Calculated properties

crystal; system; theory; remark; result
non-crystalline InGaZnO4; "Zn atom (with a share of the trapped electrons; neighbours O at 1.97, 2.01 and 2.14 Å; nearest metal Ga at 2.49 Å; 1.62 Å from the defect) at an O vacancy holding one H (charge -1; as H on metal; the missing O was bonded to 2 Ga and 1 Zn; nearest metals Ga at 1.6 Å, Zn at 1.6 Å, Ga at 1.9 Å, Zn at 3.6 Å and Ga at 3.8 Å)"; HSE06 ΔSCF on r2SCAN geometries; "not checked against measurements; a learned potential made the glass; metals trap two of the electrons, and in HSE06 such forms are almost never as stable as charge +1; includes a lasting rearrangement of the glass; without the cell's charged background, about 0.2 eV higher per unit of positive charge"; core-electron binding energy shift ΔCEBE of Zn 2p from the Zn mean in the defect-free film -0.01 eV
amorphous SiO2 with 4.1 OH per nm²; "C atom (in a molecule with no bond to the surface; bonded to H, 2 C and Ru; one of 4 alike) of intact adsorbed tricarbonyl(1,3-cyclohexadiene)ruthenium, coverage 0.69 per nm²"; PBEsol ΔSCF on r2SCAN+rVV10 geometries; "not checked against measurements; one small patch, and a learned potential made the glass; the surface is metastable, as it has a lower form"; core-level C 1s binding-energy shift (relative to C bonded to H, 2 C and Ru in gaseous Ru(chd)(CO)3, 1.43, 1.51 and 2.22 Å from its heavy neighbours) -0.39 eV
reaction Ru(tmm)* + O* → Ru(CH2C(CH)CH2)* + OH* on Ru(0001); tmm: trimethylenemethane; harmonic transition-state theory on optB88-vdW//rev-vdW-DF2; the same calculation in rev-vdW-DF2 missed its lab check on barriers; "log10 k_fwd (s⁻¹ per site, unit coverages) at 200 °C -2.1; log10 k_fwd (s⁻¹ per site, unit coverages) at 300 °C 0.5; log10 k_fwd (s⁻¹ per site, unit coverages) at 400 °C 2.4; lg(k_rev/s⁻¹) at 300 °C, site-normalised, unit coverages 3.0"
chlorinated monoclinic HfO2(-111) surface at a Cl coverage of 9.2 nm⁻²; reaction HfBr3* + Cl* + HBr(g) → HfBr4* + HCl(g) at a top Hf atom (originally bonded to 4 O and 3 Cl), 1.31 nm² cell; rev-vdW-DF2//r2SCAN+rVV10; "not checked against measurements; includes the strain of a crowded layer; may include a rearrangement of the surface"; energy of reaction for ligand uptake -0.06 eV
atomic O adsorbed on Mo(110) precovered with 1.7 PhEt per nm²; 1.75 nm² cell, PhEt: ethylbenzene; optB88-vdW//rev-vdW-DF2; "the same calculation in rev-vdW-DF2 missed its lab check on clean surfaces; the search may have missed a lower arrangement of the layer; the clean surface's cell may differ in width"; adsorption energy difference from the bare surface (positive if weaker) -0.06 eV